DFT results

Crystal, Space group, System, Method, Real part of the refractive index at 589 nm (provided the direct gap exceeds the photon energy), Refractive-index anisotropy Δn at 589 nm (when below the direct energy gap)
LiGeCl₃, R3̄, "gap: HSE06, wavelength: 589, thickness: 500", "r2SCAN with independent particles and HSE06's gap, at 589 nm", 1.84, 0.029
CaC2-type BaO₂, -, "gap: HSE06, wavelength: 589, thickness: 500", "r2SCAN+rVV10 with independent particles and HSE06's gap, at 589 nm", 1.85, 0.144
HgGaBSe₄, I4̄, "gap: G0W0, wavelength: 589, thickness: 500", "r2SCAN+rVV10 with independent particles and G0W0's gap, at 589 nm", 2.94, 0.035
Cs3PO4, Imm2, "gap: HSE06, wavelength: 589, thickness: 500", "r2SCAN with independent particles and HSE06's gap, at 589 nm", 1.67, 0.016